Simulation summary

orthorhombic B3Si in Imma, Pt substituting for B (Pt_B) (site 2 of 4), 1 in 24 by WC (remark: doubtful: it includes the strain energy of another functional's geometry) => ΔE_sub 3.8 eV
orthorhombic Ti3Pd4Ag in Pmma, Au substituting for Pd (Au_Pd) (site 2 of 2), 1 in 16 by r2SCAN+D3(BJ)-ATM (remark: doubtful: it includes the strain energy of another functional's geometry) => ΔE_sub 0.3 eV